DFT results

GGA-PBEsol run on BaAuIn₂Si (I4mm, No. 107) (remark: without LO-TO splitting) finished: highest phonon wavenumber at q = 0 (without LO–TO splitting) = 303 cm^-1
GGA-PBEsol run on Sc₃As₂S (P3̄m1, No. 164) (remark: without LO-TO splitting) finished: highest phonon wavenumber at q = 0 (without LO–TO splitting) = 305 cm^-1
GGA-PBEsol run on MoNiB₂ (P2₁/m, No. 11) (remark: without LO-TO splitting) finished: highest phonon wavenumber at q = 0 (without LO–TO splitting) = 895 cm^-1
PET-OMAD-S (machine-learned potential) run on Mg₃TiRh₄ (R3̄m, No. 166) (remark: without LO-TO splitting) finished: highest phonon wavenumber at q = 0 (without LO–TO splitting) = 326 cm^-1
PET-MAD-S 1.6+D3(BJ) (machine-learned potential) run on KClF₂ (R3̄m, No. 166) (remark: without LO-TO splitting) finished: highest phonon wavenumber at q = 0 (without LO–TO splitting) = 449 cm^-1
MACE-MPA-0 (machine-learned potential) run on TiTaO₄ (P2/c, No. 13) (remark: without LO-TO splitting) finished: highest phonon wavenumber at q = 0 (without LO–TO splitting) = 610 cm^-1
SevenNet-l3i5 (machine-learned potential) run on TlInF₃ (I4/mmm, No. 139) (remark: without LO-TO splitting) finished: highest phonon wavenumber at q = 0 (without LO–TO splitting) = 393 cm^-1
PET-OMAD-S (machine-learned potential) run on CaCu₂Al₂ (P4/nmm, No. 129) (remark: without LO-TO splitting) finished: highest phonon wavenumber at q = 0 (without LO–TO splitting) = 305 cm^-1
PET-OMAD-S (machine-learned potential) run on ZrAgAl (I4mm, No. 107) (remark: without LO-TO splitting) finished: highest phonon wavenumber at q = 0 (without LO–TO splitting) = 278 cm^-1
PET-OMat-S (machine-learned potential) run on Sc2RhGa3 (P63/mmc) (remark: without LO-TO splitting) finished: highest phonon wavenumber at q = 0 (without LO–TO splitting) = 290 cm^-1
PET-MAD-S 1.6 (machine-learned potential) run on ZrPtSi (P6₃mc, No. 186) (remark: without LO-TO splitting) finished: highest phonon wavenumber at q = 0 (without LO–TO splitting) = 331 cm^-1
EAM (force field) run on Co4Pt2Cu (R-3m) (remark: without LO-TO splitting) finished: highest phonon wavenumber at q = 0 (without LO–TO splitting) = 280 cm^-1
EAM (force field) run on Ti₃Co₂Cu₃ (P6̄2m, No. 189) (remark: without LO-TO splitting) finished: highest phonon wavenumber at q = 0 (without LO–TO splitting) = 322 cm^-1
GGA-PBEsol run on TiPd₃Zn₂ (P4/mmm, No. 123) (remark: without LO-TO splitting) finished: highest phonon wavenumber at q = 0 (without LO–TO splitting) = 258 cm^-1
PET-OMAD-S (machine-learned potential) run on VPdS₂ (P6̄m2, No. 187) (remark: without LO-TO splitting) finished: highest phonon wavenumber at q = 0 (without LO–TO splitting) = 508 cm^-1
PET-OMat-S (machine-learned potential) run on MnCo3 (P-6m2) (remark: without LO-TO splitting) finished: highest phonon wavenumber at q = 0 (without LO–TO splitting) = 262 cm^-1